DFT results

DFT-r2SCAN predicts that the (001) facet of tetragonal ordered La4Sn0.25Si2.75 [P-4, #81] has an E_surf of 0.96 J/m^2.